Within HSE06, C on O's site next to Zn on Ga's site in β-Ga2O3 in C2/m (charge 0, spin 1/2, on the Ga site with 4 O at a mean 1.84 Å and the O site with 3 Ga at a mean 1.87 Å, about C1 symmetry, nucleus: Zn with 3 O at 1.88 to 1.95 Å and 1 C at 2.15 Å, part of the defect, 2.15 Å from the atom with the most spin) (remark: the isotropic part lacks core polarization) is found to have an isotropic hyperfine coupling constant of ⁶⁷Zn of 73.2 MHz and an axial hyperfine parameter b(⁶⁷Zn) (where A∥ = a + 2b) of 11.5 MHz.

Within PBEsol on HSE06 geometries, Si-site Zn in zinc blende SiGe in F$\bar{4}$3m (an ordered alloy, charge 0, spin 1, about C3v symmetry, nucleus: Zn with 4 Ge at 2.37 to 2.46 Å, part of the defect, 2.46 Å from the atom with the most spin) (remark: probably depends on the cell's size; rough, as it's sensitive to the k-mesh; the isotropic part lacks core polarization) is found to have an isotropic hyperfine coupling constant of ⁶⁷Zn of -1.92 MHz and an axial hyperfine parameter b(⁶⁷Zn) (where A∥ = a + 2b) of -2.25 MHz.

O-site S in wurtzite zinc oxide (charge +1, spin 1/2, about C1 symmetry, nucleus: Zn with 3 O at 1.93 to 1.94 Å and 1 S at 2.28 Å, 2.28 Å from the atom with the most spin, the higher in isotropic coupling's size of 2 such) was studied in HSE06 (remark: this charge is never the stable one; not fully relaxed; probably depends on the cell's size; sensitive to the k-mesh; the isotropic part lacks core polarization), where its isotropic hyperfine coupling constant of ⁶⁷Zn equals -27.0 MHz and its axial hyperfine parameter b(⁶⁷Zn) (where A∥ = a + 2b) equals 4.74 MHz.

Within r²SCAN on HSE06 geometries, Ga-site Zn complexed with N-site As in wurtzite gallium nitride in P6$_3$mc (charge 0, spin 1/2, about Cs symmetry, nucleus: Zn with 3 N at 1.96 Å and 1 As at 2.37 Å, part of the defect, 2.37 Å from the atom with the most spin) (remark: the isotropic part lacks core polarization) is found to have an isotropic hyperfine coupling constant of ⁶⁷Zn of -32.2 MHz and an axial hyperfine parameter b(⁶⁷Zn) (where A∥ = a + 2b) of 12.1 MHz.